RhGa₁₃In₂O₂₄ (space group P1, No. 1), wavelength: 405, thickness: 1000, diameter: 30, bias: 2, gap: own, bands: semilocal
functional: r2SCANh, with r2SCAN's spin-orbit correction
computed bandgap of the photodiode absorber: 2.70 eV

W₃AuMgN₅ (space group R3m, No. 160)
functional: DFT (r2SCAN)
crystal density: 13.06 g/cc
energy above the convex hull of competing phases: 112 meV/atom
crystal binding energy relative to isolated atoms: 5.90 eV per atom
electronic density of states at the Fermi level N(EF): 0.20 per eV per atom

Nb₃BiLa₁₂O₂₈ (space group P1, No. 1)
functional: hybrid DFT (HSE06)
computed VBM–CBM gap: 3.22 eV

SnZnLi₂S₄ (space group C2/m, No. 12)
functional: r2SCAN+rVV10
crystal density: 3.11 g/cc
crystal binding energy relative to isolated atoms: 3.52 eV per atom
observed: SnZnLi2S4 (phase not stated): density = 3.173 g/cm³ (calculated from X-ray cell)

GdBiO3 (space group P21/m)
functional: DFT (r2SCAN)
formation enthalpy: -2.50 eV per atom

Pt₄Fe₂Cr (space group I4/mmm, No. 139)
functional: DFT (r2SCAN)
formation enthalpy: -0.33 eV per atom

CuAgSrSiTe₄ (space group I4̄, No. 82)
functional: HSE06+D3
formation enthalpy: -0.55 eV per atom

Ir₂Sc₂Sr₃Ba₃O₁₂ (space group R32, No. 155)
functional: DFT (r2SCAN)
total magnetic moment per atom: 0.00 μ_B/atom

La2Pd (space group Pnma)
functional: DFT (r2SCAN)
crystal density: 7.27 g/cc
energy above the convex hull of competing phases: 24 meV/atom
crystal binding energy relative to isolated atoms: 4.55 eV per atom
electronic density of states at the Fermi level N(EF): 1.04 per eV per atom

La5In3O (space group I4/mcm)
functional: DFT (r2SCAN)
formation enthalpy: -1.17 eV per atom

Ni₆GeP₂ (space group P6̄2m, No. 189)
functional: DFT (r2SCAN)
crystal density: 7.96 g/cc
energy above the convex hull of competing phases: 51 meV/atom
crystal binding energy relative to isolated atoms: 4.69 eV per atom
electronic density of states at the Fermi level N(EF): 0.56 per eV per atom

IrO2 (space group Pa-3)
functional: DFT (r2SCAN)
maximum local magnetic moment: 0.28 μ_B
spontaneous magnetization: 0.25 T
magnitude of the spin polarisation P at the Fermi energy: 22 %
energetic preference for ferromagnetism over the lowest-lying alternative ordering: 12 meV per magnetic atom

Al₁₀Ga₄Sr₁₂O₃₂Te (310) surface (space group I4̄, No. 82)
functional: DFT (r2SCAN)
surface energy γ: 1.04 J/m²

B2Se3 (space group Cc)
functional: DFT (r2SCAN)
crystal density: 5.01 g/cc
energy above the convex hull of competing phases: 96 meV/atom
crystal binding energy relative to isolated atoms: 4.11 eV per atom

cesium nitrite (space group P3₁21, No. 152)
functional: DFT (r2SCAN)
bulk modulus B0: 18 GPa

BiGa₁₅Sb₁₆ (space group I4̄3m, No. 217)
functional: r2SCAN+rVV10
formation enthalpy: -0.15 eV per atom

WCu₂Te₄ (space group I4̄2m, No. 121), neutral Cu-site vacancy (V(Cu))
functional: r2SCAN+rVV10
change in total supercell magnetisation on introducing a vacancy: 0.00 μ_B

Mg6HfO8 (space group Fm-3m)
functional: DFT (r2SCAN)
atomic volume: 10.5 Å³ per atom

WMn3Si4 (space group R3)
functional: DFT (r2SCAN)
crystal density: 7.44 g/cc
energy above the convex hull of competing phases: 106 meV/atom
crystal binding energy relative to isolated atoms: 4.78 eV per atom
electronic density of states at the Fermi level N(EF): 0.38 per eV per atom

Al₉Th₆CsSi₇As₂ (space group P6̄m2, No. 187)
functional: DFT (r2SCAN)
surface energy for the energetically favored orientation and termination: 0.30 J/m²

Ni₂Y₂O₇ (110) surface (space group Fd3̄m, No. 227), spin polarization neglected
functional: r2SCAN+U
remark: may be polar
surface energy γ: 1.53 J/m²

ordered HfTe₀.₅S₁.₅ (space group R3̄m, No. 166)
functional: r2SCAN+rVV10
atomic volume: 24.7 Å³ per atom

SnIn₂ZnN₄ (space group I4̄2m, No. 121)
functional: r2SCAN+rVV10
bulk modulus B0: 148 GPa

Pt₂RhNi₃ (space group C2/m, No. 12)
functional: DFT (r2SCAN)
bulk modulus B0: 225 GPa

lead dioxide (space group Pnnm, No. 58)
functional: hybrid DFT (HSE06)
computed VBM–CBM gap: 0.08 eV
observed: PbO2 (β, P42/mnm): optical gap = 1.7 eV

Hf6Pt8N3 (space group P-3), no spin
functional: DFT (r2SCAN)
crystal density: 17.17 g/cc
crystal binding energy relative to isolated atoms: 6.87 eV per atom
electronic density of states at the Fermi level N(EF): 0.363 per eV per atom

Ta₃Sr₁₁O₁₈ (112̄0) surface (space group P3̄, No. 147)
functional: DFT (r2SCAN)
remark: on (11−20), C next to Sr, H to O
r2SCAN dissociative adsorption energy of CH₄ (adjacent fragments): 0.47 eV

Zn₈TlTe₆Se₃ (space group P1, No. 1)
functional: r2SCAN+rVV10
computed VBM–CBM gap: 0.37 eV

Nb₆Mg₃O₁₁ (space group P3̄m1, No. 164)
functional: DD-r2SCANH with spin-orbit coupling
computed VBM–CBM gap: 1.43 eV

GaCoPt₂ (112) surface (space group I4/mmm, No. 139), slab: large
functional: RPBE
adsorption energy of atomic oxygen at the GGA-RPBE level: 0.67 eV

AuSr₄NaS₄ (space group Cmcm, No. 63)
functional: DFT (r2SCAN)
atomic volume: 26.9 Å³ per atom

WV₂Si (space group P4₂/mmc, No. 131)
functional: DFT (r2SCAN)
total magnetic moment per atom: 0.00 μ_B/atom